Simulation summary

At the r2SCAN level, an O atom (bonded to 1 In, 1 Ga and 2 Zn; 3.21 Å from the defect) at interstitial H (charge -1; as H on metal; nearest metals Ga at 1.5 Å, Zn at 2.5 Å, In at 2.6 Å, Zn at 2.9 Å and In at 3.3 Å) in a-InGaZnO4 model prepared by cooling at 270 K/ps (remark: not checked against measurements; a learned potential made the glass; usually not the lowest form at this charge; without the cell's charged background, about 0.2 eV higher per unit of positive charge; with the core hole its sign may differ) shows an initial-state oxygen 1s core-electron binding energy minus its mean value in the film without defects of 0.33 eV and an initial-state O 1s core-level binding energy shift relative to the same atom in the defect-free structure of 0.12 eV.